Simulation summary

B16LaLu2Y (Pm, no. 6) by MACE-MPA-0 (machine-learned potential) -> energy of formation -0.57 eV/atom